Computed values

LDA run on AlAs2B (R3m) finished: cell volume per atom = 17.6 Å^3/atom
PBEsol run on Au2SbSn (R-3m), +1.5% biaxial strain parallel to (11-20) finished: cell volume per atom = 22.8 Å^3/atom
r2SCAN+D3(BJ) run on Au4P2Sr (R-3m) finished: cell volume per atom = 19.6 Å^3/atom
BEEF-vdW run on CoNbSi (F-43m), uniaxial [111] strain of +1.5% finished: cell volume per atom = 15.0 Å^3/atom